First-principles data

At the r²SCAN+rVV10 level, CrSiO7Te (R3, No. 146) shows a theoretical density of 3.33 g/cm^3, an E_hull (compound itself excluded from the hull) of 133 meV/atom and an E_coh per atom of 4.97 eV per atom.
According to r²SCAN, CuZn2O3 (Pm) has a mean atomic volume of 11 Å³/atom.
At the r²SCAN level, Rh4Mn3Er2B6 (R-3m, No. 166) shows a theoretical density of 8.84 g/cm^3, an E_hull (compound itself excluded from the hull) of 225 meV/atom and an electronic DOS g(E_F) of 0.44 per eV per atom.
According to r²SCAN, InSc2N2 (P-3m1, No. 164) has a mean atomic volume of 18 Å³/atom.
According to r²SCAN+U, ScGaTiO5 (P21/c) has a calculated E_g^dir of 3.75 eV.
At the a learned potential, on a structure that the potential relaxed and DFT didn't level, LaGa3O6 (C2/m) shows an equilibrium volume V_0 from ML force field relaxation only (no DFT relaxation) of 12.66 Å³/atom, a MLIP formation energy (MLIP-relaxed structure, no DFT relaxation) of -2.594 eV per atom and a MLIP energy above competing phases (MLIP-relaxed structure, no DFT relaxation) of 97 meV/atom.
At the r²SCAN+U level, V2CrFeAgCsO9 (P21/m, No. 11) shows a mean atomic volume of 16 Å³/atom.
According to r²SCAN, Ni7Ca2Ba10K2O27 (C2, No. 5) has a theoretical density of 5.63 g/cm^3, an E_hull (compound itself excluded from the hull) of 23 meV/atom, an E_coh per atom of 4.92 eV per atom and an electronic DOS g(E_F) of 0.31 per eV per atom.
At the the RPA on formation and cohesion (on r²SCAN's orbitals) level, Ca3CdSe4 (Pm-3m) shows a random-phase-approximation (RPA) formation energy of -1.85 eV per atom and a cohesive energy E_coh from ACFDT-RPA of 3.75 eV per atom.
According to r²SCAN, KMnAs (P4/nmm) has a formation enthalpy of -0.7 eV per atom.
At the r²SCAN level, a (010)-oriented surface of Au2PdV3 (C2/m, No. 12) shows a γ_surf of 1.4 J m-2.
According to r²SCAN+U, NbCr4Ni3O12 (P1, No. 1) has a theoretical density of 5.55 g/cm^3.
According to r²SCAN, MgSi5 (P4/nmm, No. 129) has a mean atomic volume of 17 Å³/atom.
At the PBEsol+DMFT at 600 K with a fixed double counting, paramagnetic level, Ga2Rh4NiV (P4/mmm, No. 123) (double counting: fixed, kelvin: 600) shows a PM-state E_gap (DMFT) of 0.0 eV, an effective mass enhancement from dynamical mean-field theory of 1.40, a γ per formula unit (DMFT) of 14.6 mJ/(mol K²), a largest persistent on-site moment along one axis in the paramagnetic DMFT solution of 0.30 Bohr magnetons and a largest instantaneous local magnetic moment along one axis from DMFT of 1.77 Bohr magnetons.
According to B3LYP, Rb4NaGeO3N2H3 (P-1, No. 2) has a formation enthalpy of -1.0 eV per atom.
At the GGA-PBEsol level, RuHfYO6 (P-31c, No. 163) shows a largest atom-resolved magnetic moment of 1.42 Bohr magnetons, a net magnetization of 0.00 T and a ferromagnetic stabilization energy relative to the lowest competing magnetic order of -44 meV per magnetic atom.